GaIn$_{2}$AsSb$_{2}$ in P3m1, #156 by MACE-MPA-0 (machine-learned potential) -> bulk modulus K 46 GPa
Li2GaAlO4 in C2/m, neutral Al vacancy, 32-atom cell, from the pure elements by LDA (remark: doubtful: it includes the strain energy of another functional's geometry) -> formation enthalpy 12.38 eV
Sn2SiGeSe2S6, sheet by LDA (remark: doubtful: it includes the strain energy of another functional's geometry) -> ΔH$_{f}$ -0.39 eV/atom
ZnCd$_{2}$MgTe$_{4}$ in P1, #1, neutral antisite cadmium on the zinc sublattice (Cd$_{\mathrm{Zn}}$), 32-atom cell, μ$_{i}$ = μ$_{i}$(pure element) by PET-OMAD-S+D3(BJ) (machine-learned potential) -> formation enthalpy 0.01 eV
PtTiSi$_{2}$ in Pmn2$_{1}$, #31 by PBEsol -> lattice parameter a 4.022 Å, unit-cell parameter b 5.560 Å, length of lattice vector c 5.069 Å, mass density 8.765 g/cm³, average distance from each atom to its closest neighbor 2.542 Å, minimum atomic pair distance r$_{min}$ 2.522 Å
zinc-blende indium arsenide, germanium incorporated on the arsenic sublattice (Ge$_{\mathrm{As}}$), 6.25% Ge-doped by PBE -> lattice parameter a 6.189 Å, ⟨d⟩ from the doped site to its 4 NNs 2.640 Å, change in cell volume per atom 0.105 %
silver, (0001)-oriented film, approx. thickness 12 Å, Al instead of the outermost Ag by BLYP -> calculated bandgap 0.00 eV
tellurium in Pm$\bar{3}$m, #221, (001)-oriented surface, d$_{slab}$ = 16.0 Å by PBE -> density of states within about 0.2 eV of the Fermi energy 0.633 states/eV per atom
NbLaBa$_{2}$O$_{6}$ in C2/m, #12 by HSE03 -> calculated largest eigenvalue gap in the neighborhood of the Fermi level 4.346 eV, calculated energy gap between occupied and unoccupied states 4.346 eV
Li2TiF6 in P42/mnm, (001) surface, 18.1 Å film by r²SCAN -> average distance from each atom to its closest neighbor 1.891 Å, geometric slab thickness excluding atomic radii 16.01 Å, minimum atomic pair distance r$_{min}$ 1.855 Å
GaAl3N4 in Cm, (010) surface, 6.3 Å film by HSE06@PBE -> VBM depth below vacuum 6.77 eV
Ta$_{2}$HfSi$_{6}$ in C222, #21, (001)-oriented surface, d$_{slab}$ = 19.9 Å by LDA (remark: doubtful: it includes the strain energy of another functional's geometry) -> surface energy σ 2.69 J/m^2
Sc3InAlN5 in R3m, neutral N vacancy (site 5 of 5), 30-atom cell, from the pure elements by PET-OMat-S (machine-learned potential) -> formation enthalpy 3.66 eV
NiPtGeSi in Pmn2$_{1}$, #31, (100)-oriented surface, d$_{slab}$ = 3.5 Å by PBEsol -> average distance from each atom to its closest neighbor 2.363 Å, geometric slab thickness excluding atomic radii 2.935 Å, minimum atomic pair distance r$_{min}$ 2.322 Å
CdCl2-type cobalt chloride in R$\bar{3}$m, #166, free-standing 2D crystal, number of layers: 4 by r2SCAN+rVV10 -> net spin moment 1.00 μB/atom
NbW2GeSi5 in No. 8, neutral vacant Si site (Va_Si) (site 5 of 5), 27-atom simulation cell, with respect to the elemental phases by PET-OMAD-S (machine-learned potential) -> formation enthalpy 2.64 eV
yttrium orthoaluminate in R32, #155, magnesium incorporated on the aluminum sublattice (Mg$_{\mathrm{Al}}$), 1 out of 8 by r2SCAN+D3(BJ)-ATM -> calculated largest eigenvalue gap in the neighborhood of the Fermi level 4.773 eV, calculated energy gap between occupied and unoccupied states 0.000 eV
NbTaTiC$_{3}$ in Imm2, #44, (010)-oriented surface, d$_{slab}$ = 6.6 Å by PBE (remark: doubtful: it includes the strain energy of another functional's geometry) -> surface energy σ 1.41 J/m^2
shandite In$_{2}$Co$_{3}$S$_{2}$, neutral interstitial hydrogen (H$_{\mathrm{i}}$), 28 atoms/cell by r²SCAN (remark: doubtful) -> density of states within about 0.4 eV of the Fermi energy 0.520 states/eV per atom
TiWSi$_{2}$ in P$\bar{6}$m2, #187, gallium incorporated on the silicon sublattice (Ga$_{\mathrm{Si}}$), 25% Ga-doped by vdW-DF-cx -> density of states within about 0.4 eV of the Fermi energy 0.582 states/eV per atom
purple plague (AuAl2) in Fm-3m, (111) surface, 6.9 Å film by LDA -> work function Φ 4.55 eV
MgCdZn4O6 in R3 by TPSS (remark: doubtful: it includes the strain energy of another functional's geometry) -> alloy formation enthalpy from the R3 parent compounds MgZn$_{2}$O$_{3}$ and CdZn$_{2}$O$_{3}$ -2.079 meV atom⁻¹
zinc-blende SiGe, (110)-oriented surface, H-terminated 5.9 Å slab by PBE -> EA 3.18 eV
In$_{5}$NP$_{3}$As in Imm2, #44 by PET-OMat-S (machine-learned potential) -> lowest q = 0 optical phonon frequency ν$_{opt}$ (minus sign if imaginary) 45.61 cm⁻¹
iron(III) niobate in Cmmm, #65, (100)-oriented surface, d$_{slab}$ = 6.5 Å by PBEsol (remark: not the ground state) -> density of states within about 0.2 eV of the Fermi energy 0.489 states/eV per atom, degree of spin polarisation around E$_{F}$ -57.50 %, highest spin magnetic moment among all atomic sites 3.492 μB
hafnium nitride in P6$_{3}$/mmc, #194, neutral nitrogen-site vacancy (V$_{\mathrm{N}}$), 36-atom supercell, N-rich conditions by PET-OMAD-S (machine-learned potential) -> formation enthalpy 3.39 eV
TiGeSi in F222, #22 by PBE -> lattice parameter a 4.936 Å, unit-cell parameter b 8.471 Å, length of lattice vector c 8.705 Å, mass density 5.423 g/cm³, average distance from each atom to its closest neighbor 2.598 Å, minimum atomic pair distance r$_{min}$ 2.596 Å
Pt$_{8}$Ge$_{3}$Si$_{5}$ in Pm, #6, neutral germanium-site vacancy (V$_{\mathrm{Ge}}$) (next to 1 Ge, 6 Pt and 1 Si), 32-atom cell, μ$_{i}$ = μ$_{i}$(pure element) by r²SCAN (remark: doubtful) -> formation enthalpy 0.39 eV
NbTiC$_{2}$ in R$\bar{3}$m, #166, (11$\bar{2}$0)-oriented surface, d$_{slab}$ = 7.7 Å by PBEsol -> work function Φ 3.90 eV
Ti$_{2}$SiGe in C2/m, #12, (010)-oriented surface, d$_{slab}$ = 7.3 Å by PBE -> density of states within about 0.2 eV of the Fermi energy 0.872 states/eV per atom
Zn$_{4}$TeSe$_{3}$ in R3m, #160, neutral antisite zinc on the selenium sublattice (Zn$_{\mathrm{Se}}$) (site 3 of 3), 32 atoms/cell by PBEsol -> mean outward displacement of first-shell atoms from the defect site 0.043 Å, greatest distance moved by any host atom 0.070 Å
wurtzite boron nitride, (11$\bar{2}$0)-oriented surface, d$_{slab}$ = 3.8 Å by HSE03 -> EA 3.67 eV [experiment: BN (cubic, F-43m): electron affinity = -0.3 eV]